crystal	system	functional	²⁷Al CQ [MHz]	asymmetry parameter of the electric-field-gradient (EFG) tensor	integrated spin magnetization in the atom's Voronoi volume [electrons]	spin-up minus spin-down p occupation in the atom's PAW sphere [electrons]	d-orbital spin population in the atom's PAW sphere [electrons]
w-AlN	Ti–Ge defect pair (Ti_Al–Ge_Al), charge +1, spin 1/2, about Cs symmetry, nucleus: Al with 4 N at 1.85 to 1.94 Å, 3.19 Å from the atom with the most spin, mean of 2 alike	HSE06	5.80	0.17	0.005	0.001	0.001